Simulation summary

Task: estimate the HSE result for V4C3Si (P63/mmc).
Answer: density of states within about 0.4 eV of the Fermi level 0.452 states/eV per atom, shear modulus (Hill average) 161.5 GPa, Young's modulus (Hill average) 405.1 GPa, elastic constant C11 468.2 GPa, elastic constant C12 190.4 GPa and elastic constant C13 180.3 GPa